Relaxed structures from a DFT study of these cases:
- a Si vacancy with added 2 H near the interface of SiO2 on the polar faces of 4H-SiC
- a Si vacancy near the interface of SiO2 on the polar faces of 4H-SiC

They can include metastable forms and reference structures, such as a clean host or a free molecule. Learned potentials proposed many of the starting structures, and made any amorphous part.

A periodic cell (C91H10O63Si119, charge -1, net moment 1 μB), relaxed in r2SCAN:
283
Lattice="11.0972 0 0 -0.4268 11.089 0 -0.8096 0.6209 25.9901" pbc="T T T"
C 4.063 4.618 0.495
C 4.936 1.612 0.619
C 3.173 7.618 0.634
C 7.952 1.035 0.725
C 1.878 2.37 0.747
C 0.966 5.291 0.718
C 6.153 6.853 0.7
C 8.268 9.021 0.692
C 2.312 10.55 0.747
C 10.844 0.102 0.758
C 10.002 3.043 0.775
C 7.026 3.88 0.777
C 9.177 6.058 0.808
C 0.176 8.279 0.796
C 5.3 9.803 0.771
Si 3.624 2.88 1.211
Si 2.75 5.84 1.157
Si 6.587 2.163 1.339
Si 5.732 5.12 1.291
Si 7.847 7.314 1.344
Si 4.875 8.075 1.331
Si 1.889 8.809 1.335
Si 7.026 10.313 1.259
Si 4.028 11.031 1.347
Si 1.452 0.65 1.368
Si 0.596 3.568 1.371
Si 8.729 4.308 1.385
Si -0.232 6.575 1.427
Si 9.974 9.49 1.368
Si 9.625 1.356 1.483
C 3.608 2.884 3.147
C 2.737 5.831 3.116
C 6.579 2.14 3.228
C 5.714 5.101 3.191
C 7.863 7.31 3.229
C 4.866 8.063 3.214
C 1.89 8.796 3.225
C 7.02 10.303 3.183
C 4.021 11.025 3.23
C 1.454 0.658 3.251
C 9.586 1.377 3.32
C 0.604 3.597 3.252
C 8.722 4.346 3.258
C -0.235 6.561 3.281
C 9.985 9.511 3.251
Si 3.169 1.167 3.847
Si 5.293 3.375 3.834
Si 2.326 4.112 3.809
Si 4.432 6.33 3.817
Si 1.482 7.061 3.844
Si 6.578 8.562 3.833
Si 6.155 0.418 3.854
Si 0.194 1.885 3.913
Si 8.282 2.622 3.884
Si 10.431 4.833 3.886
Si 7.423 5.585 3.85
Si 9.567 7.794 3.884
Si 3.59 9.297 3.858
Si 0.602 10.017 3.874
Si 8.71 10.741 3.892
C 6.147 0.406 5.747
C 5.29 3.369 5.736
C 2.321 4.113 5.723
C 7.42 5.586 5.742
C 4.43 6.333 5.721
C 1.47 7.064 5.741
C 6.569 8.556 5.732
C 3.16 1.162 5.752
C 0.178 1.888 5.789
C 8.275 2.621 5.764
C 10.422 4.84 5.765
C 9.563 7.798 5.767
C 3.583 9.295 5.753
C 0.596 10.021 5.769
C 8.702 10.745 5.773
Si 1.457 0.659 6.404
Si 9.556 1.385 6.387
Si 6.562 2.127 6.375
Si 3.588 2.882 6.383
Si 0.617 3.619 6.381
Si 8.706 4.351 6.372
Si 5.705 5.101 6.356
Si 2.737 5.832 6.377
Si -0.239 6.569 6.374
Si 7.843 7.318 6.364
Si 4.859 8.058 6.366
Si 1.88 8.79 6.387
Si 9.985 9.522 6.402
Si 6.993 10.268 6.395
Si 4.012 11.017 6.387
C 8.705 4.349 8.247
C 5.695 5.103 8.235
C -0.243 6.575 8.25
C 7.834 7.324 8.238
C 1.447 0.662 8.294
C 9.55 1.381 8.257
C 6.553 2.12 8.255
C 3.582 2.878 8.281
C 0.616 3.621 8.26
C 2.724 5.83 8.272
C 4.852 8.057 8.258
C 1.869 8.792 8.274
C 9.977 9.527 8.287
C 6.986 10.273 8.285
C 4.003 11.015 8.281
Si 6.964 3.853 8.835
Si 9.133 6.105 8.836
Si 7.846 0.912 8.92
Si 4.852 1.646 8.939
Si 1.879 2.393 8.932
Si 10.012 3.095 8.858
Si 4 4.602 8.918
Si 1.018 5.34 8.924
Si 6.131 6.823 8.883
Si 3.146 7.557 8.905
Si 0.161 8.294 8.916
Si 8.262 9.038 8.919
Si 5.277 9.78 8.92
Si 2.3 10.515 8.921
Si -0.697 11.255 8.923
C 10.022 3.079 10.717
C 6.952 3.849 10.681
C 9.125 6.109 10.683
C 7.845 0.919 10.825
C 1.871 2.401 10.836
C 3.997 4.605 10.822
C 1.006 5.338 10.838
C 6.121 6.824 10.77
C 3.13 7.558 10.795
C 0.144 8.29 10.809
C 8.248 9.035 10.818
C 5.271 9.782 10.818
C 2.29 10.517 10.808
C -0.708 11.258 10.817
C 4.845 1.647 10.862
Si 8.702 4.341 11.112
Si 1.433 0.665 11.426
Si 6.572 2.167 11.447
Si 5.733 5.09 11.387
Si -0.306 6.56 11.44
Si 7.832 7.28 11.398
Si 4.845 8.053 11.426
Si 1.85 8.793 11.432
Si 9.961 9.529 11.441
Si 9.551 1.411 11.479
Si 3.565 2.896 11.507
Si 0.568 3.613 11.478
Si 2.722 5.84 11.467
Si 6.975 10.282 11.457
Si 3.987 10.995 11.486
C 8.725 4.295 12.832
C 1.434 0.667 13.279
C 5.782 5.076 13.258
C 7.894 7.152 13.27
C 4.65 7.995 13.276
C 1.814 8.799 13.303
C 9.948 9.541 13.319
C 6.972 10.399 13.331
C 6.581 2.207 13.357
C 0.534 3.616 13.434
C 2.737 5.85 13.372
C -0.345 6.541 13.357
C 3.985 10.99 13.403
C 9.553 1.428 13.465
C 3.547 2.916 13.465
H 7.074 7.727 13.704
H 6.661 9.436 13.746
Si 7.611 5.373 13.802
Si 8.327 2.851 13.896
Si 10.159 4.777 13.879
Si 4.532 6.287 13.933
Si 1.377 7.073 13.929
Si 9.49 7.812 13.934
Si 0.558 10.038 13.914
Si 6.119 0.495 13.975
Si 3.125 1.142 13.97
Si 0.193 1.863 14.02
Si 5.313 3.421 13.957
Si 3.501 9.235 14.04
Si 8.672 10.761 14.008
Si 2.217 4.188 14.066
C 8.677 4.369 15.158
H 1.243 7.153 15.38
O 4.813 6.167 15.548
O 9.243 7.943 15.533
O 6.029 0.598 15.579
O 2.941 1.013 15.597
O 5.506 3.637 15.578
O 3.308 8.965 15.644
O 0.633 10.207 15.556
O 8.63 10.502 15.625
O 0.426 1.65 15.676
O 2.005 4.474 15.685
H 8.642 4.413 16.243
Si 1.527 0.527 16.251
Si 8.422 9.066 16.418
Si 5.217 4.922 16.526
O 6.885 8.707 16.662
Si 6.274 0.949 17.131
H 10.417 1.726 17.066
Si 2.439 5.142 17.115
O 2.504 6.752 17.087
Si 3.179 8.245 17.121
O 7.496 2.01 17.276
O 3.919 4.576 17.422
O 6.334 5.254 17.636
O 4.935 1.679 17.711
O 4.664 8.174 17.684
O 9.2 9.044 17.846
O 1.269 11.486 17.841
O 10.037 1.515 17.931
O 6.212 10.696 17.895
O 2.15 9.08 18.056
Si 5.956 9.071 18.209
O 1.55 4.584 18.348
Si 8.671 2.227 18.368
O 8.894 3.834 18.519
O 9.153 6.515 18.718
Si 8.64 8.043 18.999
Si 1.611 10.315 18.952
O 7.042 8.172 19.096
Si 4.635 2.283 19.185
Si 5.967 5.111 19.253
O 3.056 2.614 19.358
O 5.498 3.591 19.53
Si 8.827 5.131 19.485
Si 1.938 3.717 19.677
H 4.964 6.076 19.687
O 5.089 9.55 19.66
O 8.22 1.539 19.767
O 0.24 10.061 19.767
O 7.338 5.284 20.097
O 2.72 10.651 20.085
O 5.13 1.162 20.224
O 0.582 3.011 20.219
O 9.286 8.518 20.398
Si 4.328 10.678 20.45
O 9.865 4.893 20.701
O 2.463 4.698 20.89
Si -0.87 9.726 20.882
Si 8.728 1.189 21.253
Si -0.462 3.612 21.316
O 9.309 11.004 21.282
O 9.592 2.477 21.753
O 1.072 6.729 21.789
O 4.729 10.553 22.045
O 7.429 0.962 22.215
Si 1.677 5.274 22.186
O -0.132 9.113 22.203
O 0.459 4.226 22.528
Si 0.217 7.665 22.795
Si 5.669 11.483 22.976
O 9.973 6.825 23.215
O 2.568 5.51 23.52
O 5.167 1.483 23.727
O 8.825 4.465 24.091
O 1.152 7.873 24.112
O 4.166 3.681 24.22
O 9.745 2.028 24.327
O 5.105 5.981 24.319
O 3.943 8.176 24.277
O 6.681 8.242 24.283
O 2.384 10.106 24.329
O 8.721 10.36 24.336
O 6.178 10.663 24.276
O -0.003 11.252 24.329
O 2.614 1.586 24.362
Si 9.589 5.881 24.46
Si 3.711 5.154 24.603
Si 4.097 2.167 24.702
Si 5.327 7.507 24.82
Si 2.451 8.554 24.778
Si 7.314 9.672 24.822
Si 1.498 11.316 24.891
Si 9.627 11.622 24.882
Si 8.777 3.125 25.034
O 7.408 2.158 25.315
O -0.104 5.641 25.283
O 8.546 6.759 25.352
H 0.982 3 25.642
H 6.247 4.49 25.673
H -0.655 8.854 25.691
H 4.463 10.433 25.668

A periodic cell (C91H10O63Si119, charge +1, net moment 1 μB), relaxed in r2SCAN:
283
Lattice="11.0972 0 0 -0.4268 11.089 0 -0.8096 0.6209 25.9901" pbc="T T T"
C 4.059 4.632 0.493
C 4.93 1.631 0.634
C 3.174 7.622 0.62
C 10.85 0.107 0.748
C 7.961 1.038 0.718
C 1.884 2.378 0.743
C 0.969 5.295 0.708
C 6.16 6.859 0.688
C 8.277 9.023 0.688
C 2.317 10.556 0.742
C 10.012 3.046 0.77
C 7.03 3.884 0.763
C 9.184 6.059 0.796
C 0.184 8.285 0.788
C 5.303 9.812 0.768
Si 3.623 2.896 1.218
Si 2.754 5.852 1.156
Si 6.591 2.17 1.333
Si 5.736 5.127 1.28
Si 7.852 7.321 1.339
Si 4.878 8.082 1.321
Si 1.897 8.816 1.328
Si 7.031 10.318 1.253
Si 4.031 11.04 1.345
Si 1.458 0.657 1.361
Si 0.601 3.573 1.368
Si 8.735 4.31 1.375
Si -0.226 6.586 1.422
Si 9.982 9.497 1.362
Si 9.632 1.36 1.479
C 3.617 2.892 3.149
C 2.747 5.837 3.113
C 1.466 0.663 3.244
C 6.592 2.144 3.221
C 0.616 3.603 3.248
C 8.733 4.35 3.249
C 5.726 5.105 3.182
C 7.875 7.313 3.222
C 4.877 8.066 3.205
C 1.903 8.8 3.219
C 9.998 9.515 3.245
C 7.032 10.306 3.177
C 4.032 11.03 3.227
C 9.6 1.382 3.316
C -0.224 6.566 3.274
Si 6.167 0.423 3.847
Si 3.181 1.174 3.842
Si 5.305 3.381 3.828
Si 2.337 4.12 3.807
Si 7.434 5.588 3.842
Si 4.445 6.336 3.81
Si 1.495 7.068 3.838
Si 6.588 8.567 3.824
Si 0.207 1.89 3.906
Si 8.295 2.626 3.877
Si 10.441 4.838 3.879
Si 9.579 7.801 3.877
Si 3.603 9.303 3.852
Si 0.616 10.023 3.866
Si 8.723 10.746 3.884
C 6.166 0.41 5.743
C 3.179 1.166 5.748
C 5.308 3.374 5.731
C 2.339 4.117 5.72
C 7.438 5.589 5.736
C 4.449 6.336 5.716
C 1.489 7.067 5.735
C 6.587 8.559 5.725
C 3.602 9.298 5.748
C 0.197 1.891 5.782
C 8.293 2.625 5.759
C 10.439 4.843 5.759
C 9.581 7.801 5.76
C 0.616 10.025 5.763
C 8.72 10.748 5.767
Si 1.477 0.662 6.395
Si 9.577 1.388 6.376
Si 6.582 2.131 6.367
Si 3.608 2.885 6.377
Si 0.636 3.621 6.372
Si 8.725 4.353 6.364
Si 5.726 5.103 6.351
Si 2.758 5.834 6.369
Si -0.22 6.571 6.364
Si 7.862 7.32 6.355
Si 4.88 8.059 6.36
Si 1.901 8.792 6.378
Si 10.007 9.525 6.391
Si 7.013 10.271 6.386
Si 4.032 11.02 6.38
C 9.573 1.386 8.249
C 8.725 4.352 8.243
C 5.72 5.106 8.236
C -0.219 6.577 8.241
C 7.856 7.327 8.233
C 1.472 0.666 8.287
C 6.573 2.124 8.251
C 3.607 2.881 8.278
C 0.639 3.623 8.252
C 2.751 5.833 8.266
C 4.878 8.059 8.256
C 1.895 8.796 8.268
C 10.003 9.531 8.278
C 7.009 10.276 8.279
C 4.027 11.018 8.278
Si 10.036 3.1 8.849
Si 6.988 3.853 8.835
Si 9.159 6.106 8.827
Si 7.872 0.916 8.905
Si 4.877 1.647 8.936
Si 1.904 2.395 8.923
Si 4.028 4.603 8.913
Si 1.046 5.34 8.908
Si 6.159 6.824 8.883
Si 3.173 7.557 8.898
Si 0.189 8.295 8.902
Si 8.29 9.038 8.904
Si 5.301 9.781 8.911
Si 2.325 10.518 8.913
Si -0.669 11.259 8.909
C 10.047 3.087 10.71
C 6.976 3.846 10.688
C 9.153 6.112 10.677
C 7.873 0.932 10.812
C 1.9 2.405 10.83
C 4.029 4.606 10.821
C 1.04 5.337 10.819
C 6.155 6.826 10.778
C 3.16 7.56 10.792
C 0.178 8.292 10.795
C 8.284 9.036 10.803
C 5.297 9.784 10.816
C 2.318 10.521 10.804
C -0.678 11.267 10.803
C 4.871 1.648 10.868
Si 8.724 4.347 11.111
Si 1.461 0.673 11.418
Si 5.76 5.093 11.395
Si -0.269 6.557 11.412
Si 7.869 7.288 11.401
Si 4.875 8.058 11.426
Si 1.881 8.798 11.424
Si 9.996 9.539 11.414
Si 7.005 10.277 11.426
Si 9.579 1.422 11.464
Si 6.594 2.164 11.457
Si 3.591 2.9 11.506
Si 0.596 3.618 11.464
Si 2.751 5.842 11.456
Si 4.011 10.997 11.484
C 8.745 4.307 12.834
C 1.466 0.673 13.275
C 5.817 5.074 13.274
C -0.29 6.525 13.316
C 7.945 7.185 13.281
C 4.674 7.996 13.281
C 1.847 8.796 13.301
C 9.999 9.544 13.287
C 7.054 10.515 13.262
C 9.59 1.446 13.443
C 6.608 2.19 13.391
C 0.563 3.621 13.417
C 2.77 5.849 13.359
C 4.003 10.984 13.41
C 3.574 2.919 13.471
H 7.16 7.823 13.707
Si 7.643 5.398 13.817
Si 8.356 2.86 13.902
Si 10.193 4.78 13.867
Si 4.556 6.286 13.936
Si 1.414 7.066 13.912
Si 9.583 7.803 13.885
Si 0.597 10.047 13.906
Si 6.13 0.451 13.99
Si 3.147 1.149 13.976
Si 0.226 1.874 14.009
Si 5.333 3.42 13.978
Si 3.523 9.234 14.047
Si 8.736 10.768 13.971
Si 2.239 4.193 14.058
C 8.719 4.378 15.164
H 1.269 7.145 15.361
O 9.538 7.936 15.513
O 6.053 0.413 15.608
O 2.954 1.023 15.607
O 5.508 3.633 15.605
O 4.798 6.176 15.559
O 0.66 10.215 15.552
O 8.726 10.51 15.597
O 0.433 1.665 15.668
O 1.994 4.493 15.671
O 3.353 8.959 15.669
O 7.065 8.474 15.961
H 6.345 9.097 16.092
Si 1.528 0.547 16.246
H 8.697 4.422 16.249
Si 8.577 9.018 16.251
Si 5.194 4.927 16.535
H 10.409 1.793 17.108
Si 2.407 5.144 17.111
O 2.473 6.762 17.107
Si 3.107 8.258 17.136
Si 6.218 0.782 17.166
O 7.449 1.812 17.316
O 3.886 4.574 17.417
O 6.286 5.29 17.66
O 4.882 1.487 17.755
O 4.582 8.209 17.797
O 8.979 9.013 17.801
O 1.225 11.506 17.843
O 6.084 10.43 17.872
O 10.013 1.543 17.954
O 2.114 9.116 18.082
O 1.505 4.593 18.334
Si 8.609 2.174 18.392
O 8.731 3.795 18.525
O 8.986 6.503 18.711
Si 5.617 9.086 18.671
Si 8.477 8.023 18.98
O 6.861 8.133 19.038
Si 1.492 10.331 18.961
Si 4.561 2.238 19.164
O 2.996 2.613 19.297
Si 5.896 5.061 19.26
O 5.492 3.508 19.432
Si 8.717 5.101 19.491
Si 1.884 3.717 19.662
H 4.848 5.967 19.721
O 0.087 10.023 19.683
O 8.159 1.461 19.776
O 4.886 9.564 20.01
O 7.241 5.261 20.137
O 0.529 3.01 20.202
O 2.529 10.679 20.176
O 4.99 1.174 20.294
O 9.09 8.57 20.358
O 9.81 4.887 20.654
Si 4.076 10.779 20.683
O 2.436 4.673 20.879
Si -0.979 9.711 20.857
Si 8.674 1.181 21.279
Si -0.513 3.618 21.299
O 9.265 11.007 21.318
O 9.52 2.494 21.729
O 1.052 6.722 21.753
O -0.196 9.07 22.124
O 7.359 0.941 22.215
Si 1.651 5.269 22.173
O 4.521 10.685 22.237
O 0.414 4.237 22.502
Si 0.2 7.654 22.766
Si 5.633 11.534 23.071
O 9.965 6.812 23.196
O 2.534 5.534 23.505
O 5.237 1.583 23.84
O 8.831 4.463 24.088
O 1.142 7.901 24.068
O 4.094 3.701 24.211
O 9.767 2.031 24.306
O 5.088 5.984 24.306
O 3.941 8.178 24.262
O 6.684 8.242 24.269
O 2.389 10.108 24.322
O 8.714 10.37 24.322
O 6.165 10.654 24.307
O 0.002 11.238 24.32
O 2.626 1.577 24.352
Si 9.589 5.879 24.452
Si 3.679 5.181 24.594
Si 4.074 2.206 24.738
Si 5.327 7.509 24.807
Si 2.447 8.555 24.759
Si 7.32 9.667 24.822
Si 1.502 11.314 24.885
Si 9.634 11.623 24.87
Si 8.799 3.121 25.029
O 7.448 2.136 25.315
O -0.099 5.665 25.277
O 8.552 6.765 25.346
H 0.993 3.011 25.637
H 6.253 4.492 25.658
H -0.644 8.857 25.682
H 4.461 10.441 25.665

A periodic cell (C91H10O63Si119, net moment 2 μB), relaxed in r2SCAN:
283
Lattice="11.0972 0 0 -0.4268 11.089 0 -0.8096 0.6209 25.9901" pbc="T T T"
C 4.062 4.619 0.493
C 4.935 1.613 0.616
C 3.173 7.619 0.631
C 7.953 1.036 0.72
C 1.877 2.372 0.744
C 0.964 5.29 0.712
C 6.154 6.853 0.697
C 8.268 9.022 0.689
C 2.311 10.551 0.743
C 10.844 0.102 0.755
C 10.001 3.043 0.772
C 7.024 3.88 0.774
C 9.178 6.057 0.802
C 0.177 8.281 0.793
C 5.299 9.804 0.769
Si 3.623 2.881 1.206
Si 2.751 5.843 1.151
Si 6.584 2.164 1.335
Si 5.73 5.121 1.286
Si 7.846 7.318 1.341
Si 4.874 8.076 1.327
Si 1.89 8.811 1.331
Si 7.025 10.314 1.253
Si 4.027 11.032 1.342
Si 1.451 0.651 1.364
Si 0.594 3.568 1.367
Si 8.728 4.308 1.38
Si -0.232 6.579 1.424
Si 9.973 9.492 1.364
Si 9.625 1.356 1.479
C 3.607 2.884 3.146
C 2.736 5.831 3.114
C 1.454 0.659 3.249
C 6.579 2.14 3.226
C 5.714 5.101 3.189
C 7.864 7.31 3.227
C 4.866 8.063 3.212
C 1.89 8.797 3.223
C 9.986 9.511 3.25
C 7.02 10.303 3.18
C 4.021 11.025 3.228
C 9.586 1.378 3.319
C 0.604 3.598 3.25
C 8.722 4.347 3.255
C -0.235 6.562 3.279
Si 3.169 1.168 3.843
Si 5.292 3.376 3.831
Si 2.326 4.114 3.806
Si 7.423 5.586 3.847
Si 4.432 6.332 3.813
Si 1.483 7.063 3.841
Si 6.577 8.563 3.828
Si 6.154 0.419 3.85
Si 0.194 1.886 3.91
Si 8.282 2.623 3.88
Si 10.43 4.834 3.882
Si 9.567 7.796 3.881
Si 3.59 9.299 3.854
Si 0.602 10.018 3.871
Si 8.71 10.742 3.888
C 6.148 0.406 5.746
C 5.29 3.369 5.734
C 2.321 4.114 5.723
C 7.421 5.586 5.74
C 4.43 6.333 5.72
C 1.471 7.064 5.739
C 6.569 8.556 5.73
C 3.161 1.163 5.751
C 0.179 1.888 5.788
C 8.276 2.621 5.763
C 10.423 4.841 5.764
C 9.564 7.798 5.766
C 3.584 9.295 5.751
C 0.597 10.022 5.768
C 8.703 10.745 5.773
Si 1.458 0.659 6.401
Si 9.558 1.386 6.384
Si 6.563 2.127 6.372
Si 3.59 2.882 6.38
Si 0.618 3.619 6.379
Si 8.707 4.351 6.368
Si 5.706 5.1 6.352
Si 2.738 5.831 6.374
Si -0.237 6.569 6.37
Si 7.844 7.318 6.361
Si 4.861 8.058 6.363
Si 1.881 8.79 6.383
Si 9.987 9.522 6.399
Si 6.994 10.268 6.392
Si 4.013 11.016 6.384
C 8.706 4.349 8.246
C 5.696 5.103 8.235
C -0.241 6.575 8.249
C 7.834 7.325 8.237
C 1.448 0.663 8.294
C 9.55 1.382 8.259
C 6.553 2.12 8.255
C 3.583 2.878 8.281
C 0.617 3.622 8.261
C 2.725 5.831 8.272
C 4.853 8.058 8.257
C 1.87 8.793 8.273
C 9.978 9.527 8.286
C 6.986 10.273 8.284
C 4.004 11.015 8.281
Si 6.966 3.852 8.834
Si 9.136 6.106 8.835
Si 7.848 0.91 8.92
Si 4.854 1.644 8.939
Si 1.881 2.392 8.932
Si 10.013 3.095 8.859
Si 4.002 4.601 8.917
Si 1.021 5.34 8.924
Si 6.133 6.823 8.881
Si 3.148 7.557 8.904
Si 0.163 8.293 8.915
Si 8.264 9.037 8.917
Si 5.279 9.779 8.918
Si 2.302 10.514 8.92
Si -0.694 11.254 8.923
C 10.024 3.077 10.722
C 6.953 3.849 10.68
C 9.126 6.111 10.682
C 7.846 0.919 10.826
C 1.873 2.402 10.837
C 3.999 4.606 10.823
C 1.008 5.339 10.839
C 6.122 6.825 10.769
C 3.131 7.559 10.795
C 0.145 8.29 10.808
C 8.249 9.035 10.818
C 5.271 9.783 10.818
C 2.291 10.518 10.808
C -0.707 11.258 10.817
C 4.846 1.647 10.863
Si 8.697 4.347 11.112
Si 1.433 0.668 11.43
Si 5.731 5.093 11.39
Si -0.307 6.562 11.444
Si 7.83 7.282 11.399
Si 4.843 8.055 11.429
Si 1.848 8.795 11.435
Si 9.959 9.531 11.444
Si 9.55 1.412 11.486
Si 6.572 2.169 11.451
Si 3.565 2.898 11.513
Si 0.569 3.616 11.484
Si 2.722 5.842 11.472
Si 6.973 10.284 11.461
Si 3.986 10.996 11.491
C 8.735 4.287 12.832
C 1.437 0.666 13.28
C 5.789 5.074 13.259
C 7.898 7.149 13.27
C 4.653 7.995 13.278
C 1.814 8.798 13.305
C 9.95 9.54 13.32
C 6.973 10.397 13.333
C 6.584 2.206 13.359
C 0.539 3.615 13.435
C 2.743 5.851 13.375
C -0.342 6.54 13.358
C 3.986 10.988 13.405
C 9.556 1.425 13.467
C 3.551 2.916 13.468
H 7.076 7.719 13.709
H 6.656 9.436 13.749
Si 7.613 5.371 13.808
Si 8.328 2.852 13.904
Si 10.162 4.778 13.886
Si 4.536 6.288 13.942
Si 1.377 7.073 13.937
Si 9.49 7.811 13.94
Si 0.557 10.039 13.921
Si 6.118 0.496 13.983
Si 3.126 1.143 13.978
Si 0.196 1.863 14.029
Si 5.315 3.422 13.967
Si 3.499 9.233 14.048
Si 8.671 10.76 14.016
Si 2.219 4.19 14.077
C 8.678 4.371 15.16
H 1.241 7.154 15.387
O 9.244 7.943 15.535
O 6.027 0.601 15.582
O 2.941 1.011 15.602
O 5.513 3.639 15.583
O 4.821 6.165 15.552
O 3.306 8.961 15.647
O 0.632 10.209 15.559
O 8.631 10.5 15.628
O 0.43 1.652 15.679
O 2 4.475 15.689
H 8.641 4.416 16.245
Si 1.528 0.527 16.262
Si 8.424 9.065 16.425
Si 5.219 4.921 16.538
O 6.882 8.709 16.653
Si 6.276 0.95 17.138
H 10.429 1.75 17.085
Si 2.436 5.14 17.125
O 2.502 6.75 17.085
Si 3.175 8.243 17.13
O 7.502 2.006 17.273
O 3.916 4.571 17.42
O 6.334 5.256 17.645
O 4.938 1.676 17.718
O 4.663 8.17 17.685
O 1.27 11.485 17.848
O 10.039 1.515 17.938
O 9.197 9.042 17.851
O 6.215 10.688 17.887
O 2.147 9.08 18.058
Si 5.95 9.068 18.216
Si 8.672 2.228 18.373
O 1.547 4.58 18.352
O 8.891 3.836 18.515
O 9.152 6.515 18.719
Si 8.639 8.039 19.006
Si 1.607 10.311 18.961
O 7.038 8.164 19.089
Si 4.635 2.283 19.193
Si 5.97 5.111 19.265
O 3.056 2.613 19.357
O 5.499 3.59 19.533
Si 8.83 5.13 19.488
Si 1.936 3.713 19.684
H 4.965 6.076 19.696
O 5.09 9.558 19.657
O 8.213 1.538 19.767
O 0.233 10.058 19.767
O 7.342 5.283 20.103
O 2.717 10.645 20.093
O 5.126 1.16 20.231
O 0.582 3.004 20.225
O 9.277 8.52 20.404
Si 4.324 10.678 20.458
O 9.872 4.892 20.697
O 2.463 4.696 20.893
Si -0.876 9.728 20.886
Si 8.725 1.191 21.255
Si -0.462 3.61 21.318
O 9.306 11.006 21.284
O 9.585 2.48 21.753
O 1.071 6.73 21.788
O 4.73 10.546 22.048
O 7.426 0.962 22.217
Si 1.675 5.275 22.186
O -0.133 9.116 22.203
O 0.457 4.228 22.532
Si 0.216 7.667 22.792
Si 5.668 11.48 22.976
O 9.972 6.827 23.211
O 2.565 5.513 23.521
O 5.165 1.48 23.727
O 8.821 4.466 24.091
O 1.15 7.875 24.111
O 4.169 3.682 24.219
O 9.743 2.028 24.324
O 5.107 5.98 24.318
O 3.944 8.177 24.275
O 6.685 8.239 24.282
O 2.387 10.108 24.327
O 8.722 10.358 24.334
O 6.177 10.662 24.279
O -0.003 11.251 24.326
O 2.611 1.59 24.361
Si 9.587 5.881 24.452
Si 3.711 5.155 24.597
Si 4.095 2.168 24.696
Si 5.328 7.508 24.814
Si 2.451 8.555 24.771
Si 7.315 9.671 24.817
Si 1.498 11.317 24.884
Si 9.627 11.621 24.875
Si 8.774 3.125 25.029
O 7.406 2.157 25.314
O -0.107 5.645 25.282
O 8.55 6.762 25.352
H 0.981 3.002 25.639
H 6.246 4.49 25.67
H -0.654 8.854 25.688
H 4.463 10.434 25.665
